When the (20-1) face of LiSr2Ge2 (space group C2/m) is calculated with r2SCAN, the adsorption energy of whole NH3 in r2SCAN is -0.75 eV.
We ran r2SCAN on the (0001) face of Zr2Zn3Al (space group R-3m) and found that its adsorption energy of whole NH3 in r2SCAN is -1.09 eV.